{"formula": "Cs3TlF6", "sg": "I4/mmm", "xc": "r2SCAN", "ρ [g/cc]": 4.87}
{"formula": "Co₂As₂O₇", "sg": "P1", "xc": "r2SCAN+U", "ρ [g/cc]": 4.83}
{"formula": "Sr₂CoScO₆", "sg": "C2/m", "xc": "r2SCAN+U", "ρ [g/cc]": 5.23}
{"formula": "EuIn₄", "sg": "C2/m", "xc": "r2SCAN", "ρ [g/cc]": 7.30}
{"formula": "La2Au4GaSn3", "sg": "P-4m2", "xc": "r2SCAN", "ρ [g/cc]": 10.5}
{"formula": "Ba₃FeO₅", "sg": "Fmmm", "xc": "r2SCAN+U", "ρ [g/cc]": 5.84}
{"formula": "U₃Ni₄Si₄", "sg": "Immm", "xc": "r2SCAN", "ρ [g/cc]": 9.65}
{"formula": "SrPd4F12", "sg": "Im-3", "xc": "r2SCAN", "ρ [g/cc]": 4.68}
{"formula": "TiTa₅Sn₂", "sg": "P4̄m2", "xc": "r2SCAN", "ρ [g/cc]": 13.4}
{"formula": "InGa₂", "sg": "Imma", "xc": "r2SCAN", "remark": "elastically unstable", "ρ [g/cc]": 6.66}
{"formula": "Sr4MnN4", "sg": "P-1", "xc": "r2SCAN", "ρ [g/cc]": 4.45}
{"formula": "Ba2Ge3Si", "sg": "Fmmm", "xc": "r2SCAN", "remark": "elastically unstable", "ρ [g/cc]": 5.15}
{"formula": "Co₃Ru", "sg": "P6₃/mmc", "xc": "r2SCAN", "ρ [g/cc]": 9.92}
{"formula": "SrPdPtSn₂", "sg": "P4/nmm", "xc": "r2SCAN", "ρ [g/cc]": 8.95}
{"formula": "YIrO₄", "sg": "P2₁/c", "xc": "r2SCAN", "remark": "elastically unstable", "ρ [g/cc]": 7.88}
{"formula": "Ba₆AgO₂", "sg": "C2/c", "xc": "r2SCAN+rVV10", "ρ [g/cc]": 3.98}